1. Hf<sub>5</sub>NbIn<sub>2</sub> in I4/mmm, (100) surface plane, film thickness 8.7 Å: HSE06 electron work function 4.07 eV
2. Ti<sub>4</sub>Pt<sub>5</sub>Zn in P4/mmm, (101) surface plane, film thickness 11.1 Å: HSE06 electron work function 4.13 eV
3. In<sub>2</sub>Ga<sub>2</sub>PSb<sub>3</sub> in R-3m, (11-20) surface plane, film thickness 4.0 Å: r2SCAN+SOC electron work function 4.64 eV
4. Zr<sub>2</sub>TaS<sub>6</sub>, neutral S vacancy (next to 2 Ta and 1 Zr) in a sheet, 27-atom simulation cell: mBEEF electron work function 5.48 eV
5. Y<sub>6</sub>Ga<sub>2</sub>Al in P-62m, (10-10) surface plane, film thickness 13.5 Å: HSE06 electron work function 2.72 eV
6. EuC<sub>2</sub> in I4/mmm, (100) surface plane, film thickness 9.5 Å: PBEsol electron work function 3.46 eV
7. PdZrAs2 in P4/nmm, (100) surface, 5.8 Å film: HSE06 electron work function 4.54 eV
8. RhNi<sub>3</sub> in Pm-3m, (111) surface plane, film thickness 6.2 Å: vdW-DF-cx electron work function 4.90 eV
9. La<sub>3</sub>Cu<sub>2</sub>Zn in P4/mmm, (110) surface plane, film thickness 7.7 Å: rev-vdW-DF2 electron work function 3.17 eV
10. Pt<sub>4</sub>AuCu in P4/mmm, (110) surface plane, film thickness 3.9 Å: r²SCAN electron work function 5.60 eV
11. MgSc<sub>5</sub>Se<sub>6</sub> in C2/m, (010) surface plane, film thickness 5.7 Å: HSE06 electron work function 2.84 eV
12. Ti3Te2 in I4/mmm, sheet, 2 layers: r2SCAN+D3(BJ) electron work function 4.17 eV
13. MnCoSn<sub>4</sub>, (100) slab, thickness ≈ 10 Å, Pb substituted for the outermost Sn: PBEsol electron work function 3.94 eV
14. Ni<sub>2</sub>AuSn<sub>2</sub>Sb<sub>2</sub> in R-3m, (0001) surface plane, film thickness 8.8 Å: r²SCAN electron work function 4.61 eV
15. MgScRhPd in F-43m, (110) surface plane, film thickness 6.7 Å: r²SCAN electron work function 4.02 eV
16. Ti<sub>6</sub>NiAs<sub>2</sub>, (10-10) slab, ca. 12 Å thick, in the ordered crystal's own setting, outermost Ti sites occupied by Zr: r²SCAN (remark: doubtful) electron work function 3.50 eV
17. Rh4PtAl5 in P4/mmm, (110) surface, 6.2 Å film: BEEF-vdW electron work function 4.97 eV
18. HfTaB4 in P6/mmm, (11-20) surface, 7.8 Å film: rMS-RPBEl electron work function 4.67 eV
19. MnCo5Zn2 in I4/mmm, (100) surface, 10.0 Å film: PBEsol electron work function 4.98 eV
20. PbO2, (010) film, about 15 Å thick, with S for the outermost O: BEEF-vdW electron work function 6.36 eV
21. UHg<sub>2</sub> in P6/mmm, (11-20) surface plane, film thickness 10.1 Å: r²SCAN electron work function 4.06 eV
22. auricupride (AuCu<sub>3</sub>), (311) surface plane, film thickness 6.7 Å: PBEsol electron work function 4.65 eV
23. Lu<sub>2</sub>Cu<sub>2</sub>In in P4/mbm, (101) surface plane, film thickness 9.8 Å: HSE06 electron work function 3.26 eV
24. SrRh<sub>2</sub>Ga<sub>2</sub> in P4/nmm, (100) surface plane, film thickness 8.7 Å: optB88-vdW electron work function 3.90 eV